Crystal, Symmetry, Theory, Remark, Mixing energy relative to Ga3AlN4 and Ga3AlP4 in the Pmm2 structure [meV atom⁻¹]
Ga3AlPN3, #6, rVV10, doubtful: it includes the strain energy of another functional's geometry, 157.1